First-principles data

copper tin phosphide (Cu₂SnP₂) (P3̄m1), (112̄0) facet, 7.6 Å thick film; optPBE-vdW (remark: doubtful: it includes the strain energy of another functional's geometry); E_surf 0.71 J/m^2
rubidium zinc iodide (RbZnI₃) (C2/m), (001) facet, 5.8 Å thick film; PBEsol; E_surf 0.04 J/m^2
(112̄0)-oriented Ca₂Cu₂PAs surface (P6̄m2), 8.1 Å thick film; BEEF-vdW; E_surf 0.98 J/m^2
Ti₂Ni₃ intermetallic (Cmcm), (001) facet, 4.3 Å thick film; r2SCAN; E_surf 1.96 J/m^2
magnesium platinum palladium germanide (Mg₄PtPdGe₂) (P6̄m2), (112̄0) facet, 4.4 Å thick film; HSE06 (remark: doubtful: it includes the strain energy of another functional's geometry); E_surf 1.00 J/m^2
Ta₂VFe₃ intermetallic (P6₃/mmc), (101̄0) facet, 4.2 Å thick film; PET-OMat-S (machine-learned potential); E_surf 2.96 J/m^2
iridium silicide (Ir₂Si) (Fm3̄m), (311) facet, 11.8 Å thick film; PBEsol; E_surf 2.62 J/m^2
PtPd2Ag6 (C2/m), (100) surface, 16.9 Å film; HSE06 (remark: doubtful: it includes the strain energy of another functional's geometry); E_surf 1.11 J/m^2
barium aluminum telluride (BaAl₂Te₄) (P4/nbm), (101) facet, 7.8 Å thick film; MACE-MPA-0 (machine-learned potential); E_surf 0.39 J/m^2
ScAuAg intermetallic (I4mm), (110) facet, 12.4 Å thick film; PBEsol; E_surf 1.28 J/m^2
MgPdGa (P-62m), (10-10) surface, 8.5 Å film; r2SCAN; E_surf 1.13 J/m^2
hafnium gallium nitride (Hf₂GaN) (R3̄m), (112̄0) facet, 9.5 Å thick film; BLYP (remark: doubtful: it includes the strain energy of another functional's geometry); E_surf 1.46 J/m^2
CaAu₂GaAl intermetallic (P4/nmm), (100) facet, 4.3 Å thick film; rev-vdW-DF2 (remark: doubtful: it includes the strain energy of another functional's geometry); E_surf 0.99 J/m^2
niobium copper carbide (Nb₂CuC) (P6₃/mmc), (112̄0) facet, 4.7 Å thick film; r2SCAN+SOC (remark: doubtful: it includes the strain energy of another functional's geometry); E_surf 2.41 J/m^2
(010)-oriented ordered Mg₀.₄Cd₀.₆S surface (Imm2), 10.2 Å thick film; r2SCAN; E_surf 0.63 J/m^2
Ta₂Ni₅ intermetallic (Ibam), (110) facet, 11.0 Å thick film; PET-OMat-S (machine-learned potential); E_surf 2.27 J/m^2